{"formula": "Se-doped 4H-SiC (P6₃mc, 3.0×10²¹ cm⁻³, 6.25% of C sites substituted)", "case": "periodic array of neutral dopants, site beside 4 Si (hexagonal), at the undoped r2SCAN lattice, a competing form, moved to the site beside 4 Si (quasi-cubic), site symmetry 3m", "xc": "DFT-r2SCAN", "remark": "not checked against measurements", "energy relative to the preferred form with site symmetry 3m [eV]": 0.19, "mean nearest-neighbor distance of Se [Å]": 2.290, "shortest nearest-neighbor distance of Se [Å]": 2.221, "longest nearest-neighbor distance of Se [Å]": 2.313, "displacement of Se from the lattice site [Å]": 0.06}
{"formula": "3C polytype of SiC (F-43m) with oxygen substituting for 3.12% of the carbon at a dopant density of 1.5×10²¹ cm⁻³", "case": "periodic array of neutral dopants, at the undoped r2SCAN lattice, lowest competing form, site symmetry -43m", "xc": "DFT-r2SCAN", "remark": "not checked against measurements", "energy relative to the preferred form with site symmetry 3m [eV]": 0.04, "mean nearest-neighbor distance of O [Å]": 2.015, "displacement of O from the lattice site [Å]": 0.00}